First-principles data

Al4S4TeSe (Imm2) by MACE-MPA-0+D3(BJ) (machine-learned potential) -> formation enthalpy -0.98 eV per atom
VMnIrNi (Pmmm), -1% uniaxial strain parallel to [100] by optB88-vdW (remark: doubtful) -> density of states within about 0.2 eV of the Fermi energy 0.941 states/eV per atom, average Fermi velocity 2.992 10⁵ m/s, spin polarisation in the vicinity of the Fermi level 0.31 %, maximum site-projected spin moment 2.345 μ_B
A15 V3As (Pm-3n) by r²SCAN -> formation enthalpy -0.53 eV per atom
Hf2ZrSe2Te4 (P3m1), +0.8% uniaxial strain along [11-20] by r²SCAN+D3(BJ) -> density of states within about 0.2 eV of the Fermi energy 0.145 states/eV per atom, E_strain 0.491 meV atom⁻¹, σ_uniaxial (tensile > 0) 0.702 GPa
LaPdMnGe2 (I-4m2), at a pressure of 10 GPa by HSE -> density of states within about 0.2 eV of the Fermi energy 0.224 states/eV per atom, spin polarisation in the vicinity of the Fermi level 17.33 %, maximum site-projected spin moment 4.161 μ_B
Si3CSn2 (Imm2), -1.5% biaxial strain parallel to (100) by r²SCAN -> theoretical E_g 0.00 eV
CuAgAl2C2O2Cl8 (P1), -0.75% uniaxial strain parallel to [010] by DD-RSH-CAM -> theoretical E_g 8.35 eV
Pd2CuSn (P4/mmm) by PET-OMat-S (machine-learned potential) -> volume 15.8 A^3/atom